First-principles data

formula, symmetry, system, functional, remark, result
Ti3S2SeTe3, R3, -, HSEsol, -, calculated electronic band gap 0.00 eV
Mg14Si5O24, No. 55, "+2% biaxial strain in the (001) plane, other dimensions held", PET-MAD-S 1.6+D3(BJ) (machine-learned potential), -, total energy per atom referenced to zero strain 8.861 meV atom⁻¹; mean in-plane stress σ_∥ (positive = tensile) 7.035 GPa
Mg2Cd2Zn3S7, Cm, -, DFT (PBEsol), -, mean atomic volume 21.6 Å³/atom
Cu4Hg2SnGeSe8, Amm2, -, hybrid DFT (HSE06), -, calculated E_g (direct) 0.386 eV
C6H16I2N2Pd, No. 15, at 1 GPa, r²SCAN-L, doubtful, hole conductivity effective mass (directional harmonic mean) 2.226 mₑ
TaTi5, No. 189, -2.4% uniaxial strain along [0001], hybrid DFT (HSE06), -, calculated electronic band gap 0.00 eV
FeCs2F5, No. 123, on the lattice of Rb2FeF5, DFT (PBEsol), -, maximum spin magnetic moment on a single atom 4.048 μB
Ag2Co3Nb2, No. 160, -, MACE-MPA-0 (machine-learned potential), -, lowest zone-center optical phonon frequency (negative if imaginary) 35.12 cm^-1
AgPd2, No. 139, -, DFT (r2SCAN), -, mean density of states in a window of roughly ±0.2 eV centred on E_F 0.993 states/eV per atom; Fermi-surface average of v_F 3.424 10⁵ m/s; G_Hill 50.99 GPa; Hill Young's modulus E_H 137.9 GPa; c11 246.0 GPa; c12 86.41 GPa
SnIr, No. 166, -, DFT (r2SCAN), -, mean density of states in a window of roughly ±0.4 eV centred on E_F 0.551 states/eV per atom; ΔE relative to Cmcm 371.1 meV atom⁻¹
zinc hexafluorozirconate, No. 163, on the lattice of ZnTiF6, SevenNet-0 (machine-learned potential), -, bulk modulus 43 GPa
L12 Co3Pt, -, -, PET-OMat-S (machine-learned potential), -, formation energy -0.06 eV per atom
AuMn5, No. 65, -, DFT (r2SCAN), -, net spin moment 0.00 μ_B/atom
AuBa, No. 62, +1.5% uniaxial strain along [010], DFT (r2SCAN), -, mean density of states in a window of roughly ±0.2 eV centred on E_F 0.629 states/eV per atom; total energy per atom referenced to zero strain 0.444 meV atom⁻¹; uniaxial stress σ (positive in tension) 0.290 GPa
Co5Nb, No. 65, spins alternating (100) planes, DFT (r2SCAN), doubtful: it includes the strain energy of another functional's geometry, relative energy (reference: run with ferromagnetic initial moments) 249.4 meV per Co atom
Al3RhMg2, No. 166, at 10 GPa, HSE03, -, mean atomic volume 15.3 Å³/atom